{"compound": "diamond cubic Si", "space_group": "Fd-3m", "system": "Y at an interstitial site (Y_i), most stable geometry for each charge state", "method": "HSE06", "remark": "the spin is unsure", "transition level above the valence band top at a hydrostatic volume change of -1.5% (+1/0) [eV]": 0.905, "transition level above the valence band top at a hydrostatic volume change of +1.5% (+1/0) [eV]": 0.955, "transition level above the valence band top at -2% biaxial strain in the (001) plane in the most favourable orientation (+1/0) [eV]": 0.869, "transition level above the valence band top at -1% strain under uniaxial stress along [110] in the most favourable orientation (+1/0) [eV]": 0.852, "transition level above the valence band top at +1% strain under uniaxial stress along [110] in the most favourable orientation (+1/0) [eV]": 0.915}
{"compound": "zinc-blende InP", "space_group": "F-43m", "system": "Al on In's site, neutral", "method": "PBEsol", "on-site force constant of Al (in any direction) [eV/Å²]": 9.3}
{"compound": "amorphous SiO2 with 4.1 OH per nm²", "system": "band of the antisymmetric C-H stretch of CH2 bonded to C and Si (mixed with the antisymmetric C-H stretch of CH2 bonded to two C; one mode per cell) at the reacting site after the step O-H* + Si(nPr)Cl3 → O-Si(nPr)Cl2* + HCl, 1.5 nm² cell", "method": "PBEsol", "remark": "not checked against measurements; one small patch, and a learned potential made the glass; the product may have lower forms; rough, from few k-points", "infrared intensity (per cell, summed over both in-plane directions) [km/mol]": 1.6}
{"compound": "Ru(cymene)(chd) adsorbed on Ru(0001) precovered with 3.8 NH per nm²", "system": "1.59 nm² cell, chd: 1,3-cyclohexadiene, cymene: p-cymene", "method": "optB88-vdW//rev-vdW-DF2", "remark": "the same calculation in rev-vdW-DF2 missed its lab check on clean surfaces; it binds differently on the clean surface", "change in adsorption energy from the clean surface (positive if weaker) [eV]": 0.42}